Compound	Space group	System	Method	SOC-included HSE06 gap of the input bands [eV]
CdBeTe2	I-42d	-	r²SCAN's bands fitted to HSE06's (with spin-orbit coupling)	2.39
Ag$_7$Te$_2$Br$_3$	#36	-	r²SCAN's bands fitted to HSE06's (with spin-orbit coupling)	1.42
SrSn$_2$O$_3$	#14	temperature: 600, bands: hse06, carriers: holes, doping: 19	r²SCAN's bands fitted to HSE06's (with spin-orbit coupling)	2.46
ordered MgSn$_{0.5}$Ge$_{0.5}$N$_2$	#31	-	r²SCAN's bands fitted to HSE06's (with spin-orbit coupling)	2.73
MgCN2	R-3m	-	r²SCAN's bands fitted to HSE06's (with spin-orbit coupling)	5.15
ordered ZnTe$_{0.5}$Se$_{0.5}$	#115	-	r²SCAN's bands fitted to HSE06's (with spin-orbit coupling)	1.73
chalcopyrite silver indium sulfide	#122	temperature: 600, bands: hse06, carriers: electrons, doping: 19	r²SCAN's bands fitted to HSE06's (with spin-orbit coupling)	1.48
MgZn7O8	P3m1	-	r²SCAN's bands fitted to HSE06's (with spin-orbit coupling)	2.81
Ag$_3$CuIn$_4$Te$_8$	#81	-	r²SCAN's bands fitted to HSE06's (with spin-orbit coupling)	0.77
Zn$_3$Se$_2$S	#9	-	r²SCAN's bands fitted to HSE06's (with spin-orbit coupling)	2.58
tetradymite-type Bi2Te2Se	R-3m	-	r²SCAN's bands fitted to HSE06's (with spin-orbit coupling)	0.27
Cu2InAlSe2S2	C2	-	r²SCAN's bands fitted to HSE06's (with spin-orbit coupling)	1.76
AgInTeSe	#9	-	r²SCAN's bands fitted to HSE06's (with spin-orbit coupling)	0.81
ordered Mg$_{0.25}$Cd$_{0.25}$Zn$_{0.5}$Te	#82	temperature: 300, bands: hse06, carriers: electrons, doping: 19	r²SCAN's bands fitted to HSE06's (with spin-orbit coupling)	2.04
CuCdAlTe$_3$	#20	temperature: 600, bands: hse06, carriers: electrons, doping: 19	r²SCAN's bands fitted to HSE06's (with spin-orbit coupling)	1.65
monoclinic SrBiO$_3$	-	-	r²SCAN's bands fitted to HSE06's (with spin-orbit coupling)	1.06
CaY$_2$Te$_4$	#10	-	r²SCAN's bands fitted to HSE06's (with spin-orbit coupling)	0.90
Ag$_2$MgSiS$_4$	#121	-	r²SCAN's bands fitted to HSE06's (with spin-orbit coupling)	2.63
Mg2CdZn2Se5	Imm2	-	r²SCAN's bands fitted to HSE06's (with spin-orbit coupling)	2.35
CuCdGaS$_3$	#8	-	r²SCAN's bands fitted to HSE06's (with spin-orbit coupling)	1.46
aluminum arsenide	-	-	r²SCAN's bands fitted to HSE06's (with spin-orbit coupling)	1.99
BaCu$_2$GeSe$_4$	#152	-	r²SCAN's bands fitted to HSE06's (with spin-orbit coupling)	1.53
MgGeAs2	I-42d	temperature: 900, bands: hse06, carriers: electrons, doping: 19	r²SCAN's bands fitted to HSE06's (with spin-orbit coupling)	1.50
ordered Mg$_{0.5}$Hg$_{0.5}$S	#115	-	r²SCAN's bands fitted to HSE06's (with spin-orbit coupling)	2.08
Mg2SnGeP4	I-4	-	r²SCAN's bands fitted to HSE06's (with spin-orbit coupling)	2.26
ordered ZnSe$_{0.8}$S$_{0.2}$	#160	-	r²SCAN's bands fitted to HSE06's (with spin-orbit coupling)	2.24
molybdenum sulfide selenide	#164	-	r²SCAN's bands fitted to HSE06's (with spin-orbit coupling)	1.29
Tl$_2$Cu$_2$SnS$_4$	#72	-	r²SCAN's bands fitted to HSE06's (with spin-orbit coupling)	0.86
ordered ZnTe$_{0.25}$S$_{0.75}$	#31	-	r²SCAN's bands fitted to HSE06's (with spin-orbit coupling)	2.82
Cu$_4$HfSe$_4$	#121	-	r²SCAN's bands fitted to HSE06's (with spin-orbit coupling)	2.43
silver gallium telluride	#122	temperature: 300, bands: hse06, carriers: electrons, doping: 19	r²SCAN's bands fitted to HSE06's (with spin-orbit coupling)	1.06
Ag₂MgSiTe₄	No. 121	-	r²SCAN's bands fitted to HSE06's (with spin-orbit coupling)	1.19